Calculated properties

DFT (PBEsol) predicts that a neutral W-on-Bi antisite (site 2 of 2) in Bi2ZrWO8 (space group C2) (24-atom cell) (remark: doubtful: the moment doesn't fit the electron count, so bands are partly filled on this k-mesh) has a total spin moment m_s of the cell of 1.18 Bohr magnetons and a largest atomic spin magnetic moment of 0.739 Bohr magnetons.